DFT results

compound, space group, system, method, remark, substitution energy [eV]
sulphotsumoite (Bi3Te2S), -, "Ni_Bi center (next to 3 S), 1-in-18 replacement", rVV10, doubtful, 1.67
Sr2FeAlO6 (strontium iron aluminum oxide), P4/mmm, "Si_Al center, 1-in-4 replacement", DFT-HSE06, doubtful: it includes the strain energy of another functional's geometry, -1.38
Zr5S8 (zirconium sulfide), R-3m, "Te_S center (4-fold site), 1-in-32 replacement", SevenNet-0 (machine-learned potential), -, 1.28
L12 Fe3Pt, Pm-3m, "Nb substituting for Pt, 1 in 8", rMS-RPBEl, doubtful: it includes the strain energy of another functional's geometry, 1.59
Nb4FeP (niobium iron phosphide), P4/mcc, "Mo_Nb center, 1-in-16 replacement", DFT-HSE06, -, 0.41
intermetallic Ti3AgCu4, Pmm2, "In_Ag center, 1-in-4 replacement", SevenNet-l3i5 (machine-learned potential), -, -0.56
Zr2HfSSe5, P3m1, "As_Se center (site 3 of 5), 1-in-20 replacement", HSE06+D3(BJ), doubtful: it includes the strain energy of another functional's geometry, 2.48
Ca4Au5Si3 (calcium gold silicide), Cm, "Sb_Si center (site 3 of 3), 1-in-9 replacement", r²SCAN+D3(BJ), -, -0.15
CaRh2GaGe (calcium rhodium gallium germanide), I4mm, "Si_Ga center, 1-in-5 replacement", r²SCAN+SOC, doubtful: it includes the strain energy of another functional's geometry, -0.71
Y3Sc5N8 (yttrium scandium nitride), Cm, "As_N center (site 4 of 8), 1-in-16 replacement", PET-MAD-S 1.6 (machine-learned potential), -, 3.72
MoIr3, P63/mmc, "In substituting for Ir, 1 in 18", rev-vdW-DF2, doubtful: it includes the strain energy of another functional's geometry, 1.77
Ag3SbTe4, Pmn2_1, "Hf_Sb center, 1-in-4 replacement", DFT-HSE06, doubtful: it includes the strain energy of another functional's geometry, -1.60
TaW4MoN6 (tantalum tungsten molybdenum nitride), P3m1, "O_N center (site 2 of 6), 1-in-24 replacement", DFT-PBEsol, -, -1.55
L12 Ni3Fe, Pm-3m, "Nb substituting for Fe, 1 in 8", OFR2, doubtful: it includes the strain energy of another functional's geometry, -0.34
CoNiGe4, Fmmm, "Si substituting for Ge, 1 in 16", DFT-r2SCAN, -, -0.24
La3Pd5Si (lanthanum palladium silicide), C2/m, "Pt_Pd center (12-fold site), 1-in-20 replacement", MS-B86bl, doubtful: it includes the strain energy of another functional's geometry, -0.40